Calculated properties

compound	system	method	remark	mean Bader charge on the modified surface, lifted Hf bonded to 5 added Br [e]
initially clean monoclinic HfO2(-111) with 6.9 × 10¹⁴ O atoms per cm² replaced, each by 2 Br atoms	1.31 nm² cell	r2SCAN+rVV10	a rebuilt layer, which a real surface needn't reach	2.25